revPBE run on monoclinic AlNbO4 in C2/m, (100) surface, 11.7 Å film finished: CBM depth below vacuum = 4.23 eV
DFT-PBE run on MoIn2O6(001) slab in P4_2/mnm, #136, d_slab = 4.8 Å finished: CBM depth below vacuum = 4.21 eV
DFT-HSE06 run on GaScMgO4(11-20) slab in R3m, #160, d_slab = 8.2 Å (remark: doubtful: the cells may differ in a second way, such as a distortion that only some of them made, so their differences needn't come from the stated change) finished: CBM depth below vacuum = 2.13 eV
DFT-HSE06 run on InLiTe2(11-20) slab in P3m1, #156, d_slab = 9.2 Å finished: CBM depth below vacuum = 4.20 eV
LAK run on wurtzite AlSb in P63mc, (11-20) surface, 8.7 Å film finished: CBM depth below vacuum = 3.59 eV; vs lab value: AlSb (F-43m): electron affinity 3.64 eV
DFT-PBEsol run on RbBSe3(001) slab in P2_1/c, #14, d_slab = 8.9 Å finished: CBM depth below vacuum = 2.98 eV
rev-vdW-DF2 run on monoclinic GaInO3(001) slab, d_slab = 17.7 Å finished: CBM depth below vacuum = 6.18 eV
DFT-r2SCAN run on NbScO4(001) slab in I4_1/a, #88, d_slab = 10.6 Å finished: CBM depth below vacuum = 4.28 eV
HSE06@PBE run on hexagonal Y2O3(0001) slab in P-3m1, #164, d_slab = 17.7 Å finished: CBM depth below vacuum = 1.71 eV; vs lab value: Y2O3 (Ia-3): electron affinity 1.84 eV
PBE+D3(BJ) run on ordered WSe1.5S0.5 in Cm, #8, two-dimensional (2D) nanosheet, 2 layers thick (remark: doubtful) finished: CBM depth below vacuum = 3.71 eV
DFT-r2SCAN run on ordered Cd0.5Zn0.5S(11-20) slab in P3m1, #156, d_slab = 3.9 Å finished: CBM depth below vacuum = 3.41 eV
DFT (LDA) run on ordered GaP0.5Sb0.5, (11-20) surface slab, roughly 8 Å in thickness, a {110} face of the cubic parent, outermost antimony substituted with arsenic finished: CBM depth below vacuum = 4.34 eV
DFT-r2SCAN run on KH2N(100) slab in P4_2/ncm, #138, d_slab = 5.0 Å finished: CBM depth below vacuum = 1.03 eV
PBE+rVV10L run on YIn2N3 in Immm, (010) surface, 4.8 Å film finished: CBM depth below vacuum = 3.59 eV
DFT-PBEsol run on ordered ZnS0.25Se0.25Te0.5(11-20) slab in P3m1, #156, d_slab = 6.1 Å finished: CBM depth below vacuum = 3.45 eV
RPBE run on matlockite-type BaFI in P4/nmm, (100) surface, 13.8 Å film finished: CBM depth below vacuum = 1.45 eV